- Sr4Al2Ge2BiAs in Pm, no. 6: WC (remark: doubtful: the cell and its end members may not have kept one structure) Sr2AlGeAs–Sr2AlGeBi mixing energy (P21/m endmembers as reference) 70.31 meV per atom